DFT results

When the recoil ejection of HfCl3 from the surface of initially bare amorphous HfO2, then modified (O replaced by 2 Cl: 5.0 per nm²) (kick along the outward normal to the group HfCl3 as a whole, which has 1 Hf-O and 2 Hf-Cl bonds to the surface and whose Hf lies 1.94 Å below the highest atom, 1.19 nm² cell at 0 K) is calculated with PBEsol on r²SCAN geometries (remark: not checked against measurements; a learned potential made the glass), the neutral HfCl3 removal energy at frozen geometry is 6.65 eV.
We ran PBEsol on r²SCAN geometries on the recoil ejection of Cl from the surface of Si(110), with one H on each top Si atom, then modified (added HCl: 0.8 per nm²) (kick along the outward normal to the Cl atom, which has 1 Cl-Si bond to the surface and lies 0.85 Å below the highest atom, 1.25 nm² cell at 0 K) (remark: the same calculation in r2SCAN missed its lab check on differences between elements' cohesive energies) and found that its unrelaxed removal energy of neutral Cl (all atoms fixed) is 4.41 eV.
We ran PBEsol on r²SCAN geometries on the recoil ejection of AlF from the surface of fluorinated α-Al2O3(0001), with 15.3 bridging F per nm², then modified (O replaced by 2 F: 4.4 per nm²) (AlF incl. shared ligands, outward surface-normal kick, 5 Al-F, 1 F-Al surface bonds, Al 1.17 Å below the top atom, 1.37 nm² cell, 0 K) (remark: not checked against measurements) and found that its neutral AlF removal energy at frozen geometry is 14.30 eV.
When the recoil ejection of Cl from the surface of Si0.5Ge0.5(100)-2×1:H (one per dimer atom) after H→Cl exchange at 0.8 per nm² (momentum imparted along the outward normal to the topmost atom, Cl, held to the surface by 1 Cl-Si bond, 1.22 nm² surface cell at 0 K) is calculated with PBEsol on r²SCAN geometries (remark: not checked against measurements), the unrelaxed removal energy of neutral Cl (all atoms fixed) is 4.43 eV.